We ran r²SCAN on Ti at the (10-13)[1-210] symmetric tilt grain boundary of hcp Ru (most compressed Ru substitutional site, solute coverage 1/0.67 nm⁻²) (remark: this method missed its lab check) and found that its segregation energy ΔE_seg from a bulk Ru substitutional site (negative if bound) is -0.03 eV.